Simulation summary

compound  system  theory  calculated electronic band gap [eV]
L12 Co3Ti  (111) biaxial strain, ε = -2.4%  LDA  0.0